Computed values

clean anatase TiO2(101), surface Ti atom (bonded to 5 O, and to O of the adsorbate; 0.8 Å below the adsorbate-free surface's top heavy atom) beside adsorbed atomic O, at a coverage of 0.86/nm² by r2SCAN+rVV10 => d_min(Ti–O) 1.76 Å, longest Ti–O bond 2.01 Å, length of the Ti-O bond to the adsorbed species 2.01 Å